Calculated properties

Bi1 Hf1 Sb1 Zr1, (11-20) surface slab, t ≈ 10 Å, outermost Bi atoms replaced with Sn
functional: HSE
work function Φ: 3.95 eV

high-temperature BaSiO$_3$
functional: HSE
calculated E$_g$^dir: 6.497 eV